DFT results

Crystal & Symmetry & System & Functional & Remark & Result \\
\hline
La$_2$Rh$_4$SnSb$_3$ & P4mm, #99 & - & DFT (r2SCAN) & - & cell volume per atom 21.9 Å^3/atom \\
V$_6$CoPd & Pm-3, #200 & - & DFT (r2SCAN) & - & formation energy from the elements -0.14 eV atom⁻¹ \\
alpha-bismuth tetratitanate & - & - & DFT (r2SCAN) & - & B$_0$ 125 GPa \\
HfNi$_4$Pd (211) surface & F-43m, #216 & no spin & DFT-PBEsol & - & surface energy γ 2.60 J/m2 \\
1:2 ordered perovskite barium calcium tantalate & - & - & HSE06 (on a learned potential's structures, which DFT didn't relax again where its forces were small, with any size correction from that potential's own relaxations, and in HSE06's lattice) & here with no correction for the supercell's size & HSE06 migration barrier of interstitial Cu along the lowest-energy path 1.011 eV \\
LiCaNi2As2 & P-3m1 & - & DFT (r2SCAN) & - & net spin moment 0.00 μB per atom \\
CaNiPd$_3$O$_8$ & R-3m, #166 & - & DFT (r2SCAN) & - & formation energy from the elements -1.07 eV atom⁻¹ \\
CaTi2N3 & Immm & - & DFT (r2SCAN) & - & B$_0$ 180 GPa \\